DFT results

crystal  case  method  remark  result
α-cristobalite SiO$_{2}$(101) surface with 4.9 single silanol groups per nm²  band of the bend of OH bonded to Si (the lower in wavenumber of 2 such; 3 modes per cell) at the reacting site after the step O-H* + SiPh(OMe)3 → O-SiPh(OMe)2* + MeOH, simulation cell of 1.6 nm²  PBEsol  not checked against measurements; the product may have lower forms; rough, from few k-points  IR band intensity per simulation cell (sum over both field directions parallel to the surface) 100 km/mol
(2×1)-reconstructed Si(100) surface with each dimer capped by one OH and one H and all OH on the same side of the row  band of the torsion of CH3 bonded to C (mixed with the skeletal bend at Hf bonded to three N and O; skeletal bend at N bonded to two C and Hf; one mode per cell) at the reacting site after the step O-H* + Hf(NEtMe)4 → O-Hf(NEtMe)3* + HNEtMe, simulation cell of 1.2 nm²  PBEsol  not checked against measurements; the product may have lower forms  IR intensity per cell with the field normal to the surface 1.0 km/mol
(0001) surface of β-Si$_{3}$N$_{4}$ bearing 6.0 NH$_{2}$ and 6.0 NH per square nanometer  band of the symmetric N-H stretch of hydrogen-bonded NH2 bonded to Si (one mode per cell) at the reacting site before the step N-MoF5* + N2H4 → N-MoF4(NHNH2)* + HF (earlier: MoF6 binds at N-H and loses F as HF; one surface proton had also moved), simulation cell of 1.5 nm²  PBEsol  not checked against measurements; rough, from few k-points  IR band intensity per simulation cell (sum over both field directions parallel to the surface) 330 km/mol
H-covered In0.5Ga0.5P(001)-2×2  band of the bend of PH bonded to Ga, In and P (the lower in wavenumber of 2 such; one mode per cell) at the reacting site before the step PH3(g) + H* → PH2* + H2(g) (at a surface P atom; with one H on each dimer), simulation cell of 1.3 nm²  rev-vdW-DF2  not checked against measurements  IR intensity per cell with the field normal to the surface 0.0 km/mol